Computed values

formula, symmetry, theory, average volume per atom [A^3/atom]
AlNb₅, No. 65, r²SCAN+D3(BJ)-ATM, 17.5